First-principles data

- ordered Zr0.5Ti0.5Ge2 (P2/c), (2,2) superlattice: r2SCAN meta-GGA average distance from Ti to its 10 nearest neighbors 2.817 Å, average distance from Zr to its 10 nearest neighbors 2.886 Å